{"compound": "CdSnAl₄O₈", "space_group": "C2/m, no. 12", "method": "PBEsol", "electron effective mass m* [m₀]": 0.83}
{"compound": "Y2In3BAs6", "space_group": "Cm", "method": "PBE", "first-shell ⟨d⟩ at the As site [Å]": 2.666}
{"compound": "stannous oxide (SnO)", "system": "2D form", "method": "PBEsol", "remark": "doubtful", "hole effective mass m_h* harmonically averaged over directions [m₀]": 5.083}
{"compound": "SbGa2PAs2", "space_group": "Imm2", "method": "PET-OMat-S (machine-learned potential)", "remark": "without LO-TO splitting", "highest Γ-point phonon frequency [cm⁻¹]": 295}
{"compound": "Ti₃GeO₈", "space_group": "Cmmm, no. 65", "method": "GFN1-xTB (tight binding)", "cell volume per atom [Å³/atom]": 9.3}
{"compound": "zinc metastannate (ZnSnO₃)", "space_group": "R32, no. 155", "method": "PBE+D3(BJ)", "remark": "without LO-TO splitting", "highest Γ-point phonon frequency [cm⁻¹]": 606}
{"compound": "L11 PtPd", "system": "(0001) in-plane biaxial strain of -1%", "method": "PBEsol", "relative change in the (0001) interplanar spacing [%]": 1.081}
{"compound": "ordered Cd₀.₅Zn₀.₅S", "space_group": "Pmn2₁, no. 31", "method": "PBE", "min. optical phonon freq. at Γ (imag. as negative) [cm⁻¹]": 45.31, "mean electronic dielectric constant ε_∞": 6.022, "polarization-averaged long-wavelength refractive index": 2.454}
{"compound": "Ba₂LaTaO₆", "space_group": "R3̄, no. 148", "system": "at p = 4 GPa", "method": "GW (G₀W₀@PBE)", "theoretical band gap E_g [eV]": 5.03}
{"compound": "ordered Ta₀.₅Nb₀.₅C", "space_group": "Imm2, no. 44", "method": "PBE", "density of states N(E) averaged over approximately E_F ± 0.2 eV [states/eV per atom]": 0.841, "average Fermi velocity [10⁵ m/s]": 3.110}
{"compound": "Ge4Si5C5", "space_group": "Cm", "system": "-1.2% uniaxial strain along [100]", "method": "PBE", "density of states N(E) averaged over approximately E_F ± 0.4 eV [states/eV per atom]": 0.157}
{"compound": "CoNiAl", "space_group": "Cm", "system": "-1% biaxial strain in the (001) plane", "method": "PBE", "cell volume per atom [Å³/atom]": 11.5}
{"compound": "Sc₃RuC₄", "space_group": "Immm, no. 71", "method": "LDA", "density of states N(E) averaged over approximately E_F ± 0.2 eV [states/eV per atom]": 0.342}
{"compound": "hafnium germanate (HfGeO₄)", "space_group": "Cmmm, no. 65", "method": "PET-OMAD-S (machine-learned potential)", "min. optical phonon freq. at Γ (imag. as negative) [cm⁻¹]": 115.8}
{"compound": "InBN2", "space_group": "R32", "system": "at 12 GPa", "method": "rev-vdW-DF2", "a-axis length [Å]": 5.064, "c lattice constant [Å]": 17.96, "ρ [g/cm^3]": 5.759, "mean nearest-neighbour (NN) spacing [Å]": 1.610}
{"compound": "zirconium ditelluride (ZrTe₂)", "system": "2D form", "method": "HSE06@PBE", "theoretical band gap E_g [eV]": 0.92}